Computed values

crystal; case; method; remark; result
amorphous InGaZnO4 (cooled at 3 K/ps); "O atom (bonded to 1 In, 2 Ga and 1 Zn; 3.07 Å from the defect) at interstitial H (charge -1; as H on metal; nearest metals In at 1.8 Å, Ga at 1.9 Å, Ga at 2.5 Å, Ga at 2.8 Å and In at 3.8 Å)"; DFT-r2SCAN; "not checked against measurements; a learned potential made the glass; usually not the lowest form at this charge; includes a lasting rearrangement of the glass; without the cell's charged background, about 0.2 eV higher per unit of positive charge; with the core hole its sign may differ"; "initial-state O 1s core-level shift (CLS) from the mean O binding energy in the defect-free film 0.02 eV; O 1s BE shift (initial state only, same atom, defective minus pristine) -0.09 eV"
amorphous In-Ga-Zn oxide (In:Ga:Zn = 1:1:2); "O atom (neighbours Zn at 1.94 Å (which has 3 O), Zn at 1.96 Å (4 O), Zn at 2.11 Å (4 O), Zn at 2.26 Å (4 O); 2.72 Å from the defect) at an O vacancy (charge 0; the missing O was bonded to 1 In, 1 Ga and 2 Zn; nearest metals Ga at 1.7 Å, Zn at 1.7 Å, In at 1.8 Å, Zn at 2.3 Å and In at 3.4 Å)"; DFT-r2SCAN; "not checked against measurements; a learned potential made the glass; with the core hole its sign may differ"; "initial-state O 1s core-level shift (CLS) from the mean O binding energy in the defect-free film 0.22 eV; O 1s BE shift (initial state only, same atom, defective minus pristine) 0.25 eV"
indium zinc oxide (amorphous, 1 In per 3 Zn); "O atom (bonded to 1 In and 3 Zn; 2.82 Å from the defect) at an O vacancy holding two H (charge +2; as one H on metal and a hydroxyl; the missing O was bonded to 1 In and 3 Zn; nearest metals Zn at 2.0 Å, Zn at 2.3 Å, Zn at 2.4 Å, In at 2.4 Å and Zn at 3.2 Å)"; DFT-r2SCAN; "not checked against measurements; a learned potential made the glass; without the cell's charged background, about 0.2 eV higher per unit of positive charge; with the core hole its sign may differ"; "initial-state O 1s core-level shift (CLS) from the mean O binding energy in the defect-free film 0.20 eV; O 1s BE shift (initial state only, same atom, defective minus pristine) 0.17 eV"
gallium zinc oxide (amorphous, 2 Ga per 1 Zn); "O atom (bonded to 2 Ga and 1 Zn; 2.38 Å from the defect) at an O vacancy holding two H (charge 0; as two H on metals; the missing O was bonded to 3 Ga; nearest metals Ga at 1.6 Å, Ga at 2.2 Å, Ga at 3.1 Å, Zn at 3.2 Å and Ga at 3.3 Å)"; DFT-r2SCAN; "not checked against measurements; a learned potential made the glass; with the core hole its sign may differ"; "initial-state O 1s core-level shift (CLS) from the mean O binding energy in the defect-free film -0.02 eV; O 1s BE shift (initial state only, same atom, defective minus pristine) 0.30 eV"
gallium zinc oxide (amorphous, 1 Ga per 2 Zn); "O atom (bonded to 1 Ga and 2 Zn; 3.13 Å from the defect) at interstitial H (charge -1; as a hydroxyl; nearest metals Zn at 2.4 Å, Ga at 2.5 Å, Zn at 2.5 Å, Zn at 2.5 Å and Ga at 3.0 Å)"; DFT-r2SCAN; "not checked against measurements; a learned potential made the glass; metals trap two of the electrons, and in HSE06 such forms are almost never as stable as charge +1; without the cell's charged background, about 0.2 eV higher per unit of positive charge; with the core hole its sign may differ"; "initial-state O 1s core-level shift (CLS) from the mean O binding energy in the defect-free film -0.43 eV; O 1s BE shift (initial state only, same atom, defective minus pristine) -0.09 eV"
amorphous In-Ga-Zn-O (In:Ga:Zn = 1:3:2); "O atom (bonded to 3 Ga; 2.84 Å from the defect) at an O vacancy holding two H (charge 0; as two H on metals; the missing O was bonded to 2 Ga and 1 Zn; nearest metals Ga at 1.9 Å, Ga at 2.0 Å, Zn at 2.2 Å, Ga at 3.1 Å and Ga at 3.2 Å)"; DFT-r2SCAN; "not checked against measurements; a learned potential made the glass; with the core hole its sign may differ"; "initial-state O 1s core-level shift (CLS) from the mean O binding energy in the defect-free film 0.36 eV; O 1s BE shift (initial state only, same atom, defective minus pristine) -0.10 eV"
amorphous In-Ga-Zn oxide (In:Ga:Zn = 2:1:2); "O atom (bonded to 2 In, 1 Ga and 1 Zn; 2.69 Å from the defect) at interstitial H (charge +1; as a hydroxyl; nearest metals Ga at 2.3 Å, Zn at 2.5 Å, In at 2.5 Å, Ga at 2.6 Å and Zn at 2.9 Å)"; DFT-r2SCAN; "not checked against measurements; a learned potential made the glass; without the cell's charged background, about 0.2 eV higher per unit of positive charge; with the core hole its sign may differ"; "initial-state O 1s core-level shift (CLS) from the mean O binding energy in the defect-free film 0.63 eV; O 1s BE shift (initial state only, same atom, defective minus pristine) 0.05 eV"
amorphous In-Ga-Zn oxide (In:Ga:Zn = 2:1:1); "O atom (bonded to 2 In and 2 Zn; 3.80 Å from the defect) at an O vacancy (charge 0; the missing O was bonded to 4 In; nearest metals In at 1.7 Å, In at 1.9 Å, In at 2.4 Å, In at 2.7 Å and In at 3.6 Å)"; DFT-r2SCAN; "not checked against measurements; a learned potential made the glass; with the core hole its sign may differ"; "initial-state O 1s core-level shift (CLS) from the mean O binding energy in the defect-free film 0.23 eV; O 1s BE shift (initial state only, same atom, defective minus pristine) 0.03 eV"
indium gallium oxide (amorphous, 3 In per 1 Ga); "O atom (bonded to 1 In and 2 Ga; 2.80 Å from the defect) at interstitial H (charge -1; as H on metal; nearest metals In at 1.8 Å, In at 2.0 Å, Ga at 2.8 Å, In at 3.0 Å and Ga at 3.1 Å)"; DFT-r2SCAN; "not checked against measurements; a learned potential made the glass; usually not the lowest form at this charge; without the cell's charged background, about 0.2 eV higher per unit of positive charge; with the core hole its sign may differ"; "initial-state O 1s core-level shift (CLS) from the mean O binding energy in the defect-free film -0.23 eV; O 1s BE shift (initial state only, same atom, defective minus pristine) -0.15 eV"
amorphous In-Ga-Zn-O (In:Ga:Zn = 4:2:3); "O atom (bonded to 2 In and 1 Zn; 2.88 Å from the defect) at interstitial H (charge -1; as a hydroxyl; nearest metals Zn at 2.6 Å, In at 2.6 Å, In at 2.7 Å, Ga at 2.8 Å and Ga at 3.1 Å)"; DFT-r2SCAN; "not checked against measurements; a learned potential made the glass; it may ionize in a larger cell; metals trap two of the electrons, and in HSE06 such forms are almost never as stable as charge +1; without the cell's charged background, about 0.2 eV higher per unit of positive charge; with the core hole its sign may differ"; "initial-state O 1s core-level shift (CLS) from the mean O binding energy in the defect-free film -0.40 eV; O 1s BE shift (initial state only, same atom, defective minus pristine) -0.28 eV"
amorphous In-Ga-Zn-O (In:Ga:Zn = 3:1:2); "O atom (bonded to 3 In and 1 Zn; 2.92 Å from the defect) at an O vacancy holding two H (charge 0; as two H on metals; the missing O was bonded to 2 In and 1 Ga; nearest metals In at 1.8 Å, Ga at 2.1 Å, In at 2.4 Å, Ga at 3.1 Å and Zn at 3.4 Å)"; DFT-r2SCAN; "not checked against measurements; a learned potential made the glass; includes a lasting rearrangement of the glass; with the core hole its sign may differ"; "initial-state O 1s core-level shift (CLS) from the mean O binding energy in the defect-free film 0.29 eV; O 1s BE shift (initial state only, same atom, defective minus pristine) 0.20 eV"
indium gallium oxide (amorphous, 1 In per 1 Ga); "O atom (bonded to 3 In and 1 Ga; 3.97 Å from the defect) at interstitial H (charge -1; as a hydroxyl; nearest metals Ga at 2.5 Å, In at 2.7 Å, Ga at 2.8 Å, In at 3.1 Å and Ga at 3.3 Å)"; DFT-r2SCAN; "not checked against measurements; a learned potential made the glass; it may ionize in a larger cell; metals trap two of the electrons, and in HSE06 such forms are almost never as stable as charge +1; includes a lasting rearrangement of the glass; without the cell's charged background, about 0.2 eV higher per unit of positive charge; with the core hole its sign may differ"; "initial-state O 1s core-level shift (CLS) from the mean O binding energy in the defect-free film -0.36 eV; O 1s BE shift (initial state only, same atom, defective minus pristine) -0.12 eV"
indium zinc oxide (amorphous, 1 In per 5 Zn); "O atom (bonded to 1 In and 3 Zn; 2.98 Å from the defect) at an O vacancy holding two H (charge 0; as two H on metals; the missing O was bonded to 3 In; nearest metals In at 2.0 Å, In at 2.3 Å, In at 2.8 Å, Zn at 3.5 Å and Zn at 3.6 Å)"; DFT-r2SCAN; "not checked against measurements; a learned potential made the glass; with the core hole its sign may differ"; "initial-state O 1s core-level shift (CLS) from the mean O binding energy in the defect-free film 0.31 eV; O 1s BE shift (initial state only, same atom, defective minus pristine) 0.03 eV"
amorphous In-Ga-Zn-O (In:Ga:Zn = 4:1:1); "O atom (bonded to 2 In and 2 Ga; 3.60 Å from the defect) at interstitial H (charge +1; as a hydroxyl; nearest metals In at 2.4 Å, In at 2.6 Å, In at 2.7 Å, Zn at 2.7 Å and In at 3.1 Å)"; DFT-r2SCAN; "not checked against measurements; a learned potential made the glass; without the cell's charged background, about 0.2 eV higher per unit of positive charge; with the core hole its sign may differ"; "initial-state O 1s core-level shift (CLS) from the mean O binding energy in the defect-free film 0.45 eV; O 1s BE shift (initial state only, same atom, defective minus pristine) 0.02 eV"
amorphous In-Ga-Zn-O (In:Ga:Zn = 1:3:6); O atom (neighbours Zn at 1.93 Å (which has 4 O), Zn at 2.02 Å (5 O), Zn at 2.05 Å (4 O), In at 2.12 Å (5 O)), defect-free, quenched sample 3; DFT-r2SCAN; "not checked against measurements; a learned potential made the glass"; initial-state O 1s core-level shift (CLS) from the mean O binding energy in the defect-free film -0.68 eV
amorphous In-Ga-Zn-O (In:Ga:Zn = 10:1:1); "O atom (bonded to 4 In; 2.78 Å from the defect) at an O vacancy holding one H (charge +1; as H on metal; the missing O was bonded to 4 In; nearest metals In at 2.1 Å, In at 2.2 Å, In at 2.3 Å, In at 2.6 Å and In at 3.5 Å)"; DFT-r2SCAN; "not checked against measurements; a learned potential made the glass; without the cell's charged background, about 0.2 eV higher per unit of positive charge; with the core hole its sign may differ"; "initial-state O 1s core-level shift (CLS) from the mean O binding energy in the defect-free film -0.04 eV; O 1s BE shift (initial state only, same atom, defective minus pristine) -0.12 eV"
amorphous In-Ga-Zn oxide (In:Ga:Zn = 2:3:1); "O atom (of a hydroxyl; neighbours Ga at 1.90 Å (which has 4 O), In at 2.12 Å (6 O); H at 1.004 Å; 1.0 Å from the defect) at interstitial H (charge -1; as a hydroxyl; nearest metals Ga at 2.5 Å, In at 2.5 Å, Ga at 2.6 Å, Ga at 3.0 Å and Ga at 3.0 Å)"; DFT-r2SCAN; "not checked against measurements; a learned potential made the glass; it may ionize in a larger cell; metals trap two of the electrons, and in HSE06 such forms are almost never as stable as charge +1; without the cell's charged background, about 0.2 eV higher per unit of positive charge; with the core hole its sign may differ"; "initial-state O 1s core-level shift (CLS) from the mean O binding energy in the defect-free film 0.64 eV; O 1s BE shift (initial state only, same atom, defective minus pristine) 0.58 eV"
amorphous In-Zn oxide (In:Zn = 2:1); "O atom (bonded to 3 In and 1 Zn; 2.68 Å from the defect) at interstitial H (charge -1; as a hydroxyl; nearest metals In at 2.3 Å, Zn at 2.3 Å, In at 2.4 Å, In at 2.5 Å and In at 2.9 Å)"; DFT-r2SCAN; "not checked against measurements; a learned potential made the glass; it may ionize in a larger cell; metals trap two of the electrons, and in HSE06 such forms are almost never as stable as charge +1; includes a lasting rearrangement of the glass; without the cell's charged background, about 0.2 eV higher per unit of positive charge; with the core hole its sign may differ"; "initial-state O 1s core-level shift (CLS) from the mean O binding energy in the defect-free film 0.02 eV; O 1s BE shift (initial state only, same atom, defective minus pristine) -0.06 eV"
indium zinc oxide (amorphous, 5 In per 1 Zn); "O atom (bonded to 1 In and 2 Zn; 2.82 Å from the defect) at interstitial H (charge -1; as H on metal; nearest metals In at 1.9 Å, In at 2.3 Å, Zn at 2.6 Å, Zn at 2.9 Å and In at 3.2 Å)"; DFT-r2SCAN; "not checked against measurements; a learned potential made the glass; usually not the lowest form at this charge; without the cell's charged background, about 0.2 eV higher per unit of positive charge; with the core hole its sign may differ"; "initial-state O 1s core-level shift (CLS) from the mean O binding energy in the defect-free film -0.64 eV; O 1s BE shift (initial state only, same atom, defective minus pristine) -0.21 eV"
amorphous In-Ga-Zn-O (In:Ga:Zn = 1:2:1); "O atom (bonded to 1 In, 2 Ga and 1 Zn; 2.93 Å from the defect) at interstitial H (charge -1; as H on metal; nearest metals Ga at 1.6 Å, Zn at 2.1 Å, Ga at 2.7 Å, Ga at 3.1 Å and Ga at 3.2 Å)"; DFT-r2SCAN; "not checked against measurements; a learned potential made the glass; usually not the lowest form at this charge; includes a lasting rearrangement of the glass; without the cell's charged background, about 0.2 eV higher per unit of positive charge; with the core hole its sign may differ"; "initial-state O 1s core-level shift (CLS) from the mean O binding energy in the defect-free film 0.14 eV; O 1s BE shift (initial state only, same atom, defective minus pristine) 0.15 eV"
amorphous In-Ga-Zn-O (In:Ga:Zn = 5:1:6); "O atom (bonded to 2 In, 1 Ga and 1 Zn; 2.98 Å from the defect) at an O vacancy (charge +2; the missing O was bonded to 2 In and 2 Zn; nearest metals Zn at 1.9 Å, In at 2.2 Å, In at 2.3 Å, Zn at 2.6 Å and Ga at 3.2 Å)"; DFT-r2SCAN; "not checked against measurements; a learned potential made the glass; without the cell's charged background, about 0.2 eV higher per unit of positive charge; with the core hole its sign may differ"; "initial-state O 1s core-level shift (CLS) from the mean O binding energy in the defect-free film 0.08 eV; O 1s BE shift (initial state only, same atom, defective minus pristine) -0.07 eV"
amorphous In2O3; "O atom (bonded to 4 In; 3.67 Å from the defect) at an O vacancy (charge 0; the missing O was bonded to 3 In; nearest metals In at 1.7 Å, In at 2.0 Å, In at 2.6 Å, In at 3.8 Å and In at 3.8 Å)"; DFT-r2SCAN; "not checked against measurements; a learned potential made the glass; it may ionize in a larger cell; with the core hole its sign may differ"; "initial-state O 1s core-level shift (CLS) from the mean O binding energy in the defect-free film -0.15 eV; O 1s BE shift (initial state only, same atom, defective minus pristine) -0.02 eV"
amorphous In-Ga-Zn-O (In:Ga:Zn = 3:1:1); "O atom (of a hydroxyl; neighbours Zn at 2.14 Å (which has 4 O), In at 2.16 Å (6 O), In at 2.22 Å (6 O); H at 1.005 Å; 1.0 Å from the defect) at interstitial H (charge -1; as a hydroxyl; nearest metals Zn at 2.5 Å, Ga at 2.5 Å, Zn at 2.5 Å, In at 2.6 Å and In at 2.8 Å)"; DFT-r2SCAN; "not checked against measurements; a learned potential made the glass; it may ionize in a larger cell; metals trap two of the electrons, and in HSE06 such forms are almost never as stable as charge +1; includes a lasting rearrangement of the glass; without the cell's charged background, about 0.2 eV higher per unit of positive charge; with the core hole its sign may differ"; "initial-state O 1s core-level shift (CLS) from the mean O binding energy in the defect-free film 0.19 eV; O 1s BE shift (initial state only, same atom, defective minus pristine) 0.20 eV"
amorphous In-Ga-Zn oxide (In:Ga:Zn = 2:2:1); "O atom (bonded to 2 In and 1 Ga; 3.36 Å from the defect) at interstitial H (charge +1; as a hydroxyl; nearest metals In at 2.3 Å, Ga at 2.6 Å, In at 2.6 Å, In at 2.7 Å and Ga at 2.9 Å)"; DFT-r2SCAN; "not checked against measurements; a learned potential made the glass; without the cell's charged background, about 0.2 eV higher per unit of positive charge; with the core hole its sign may differ"; "initial-state O 1s core-level shift (CLS) from the mean O binding energy in the defect-free film -0.39 eV; O 1s BE shift (initial state only, same atom, defective minus pristine) -0.44 eV"